Simulation summary

trigonal W$_{2}$Mo$_{2}$STe$_{7}$ (P3m1, #156) by r²SCAN+rVV10 → lattice parameter a 3.487 Å, lattice parameter c 28.01 Å
cubic Pd$_{7}$Te (Fm$\bar{3}$m, #225), Pt$_\text{Pd}$ (next to 10 Pd and 2 Te), 3.57% Pt by DFT-r2SCAN → lattice parameter a 7.948 Å, mean dopant–neighbour distance over the 12 closest atoms 2.812 Å, ΔV/V (per-atom volumes) 0.042 %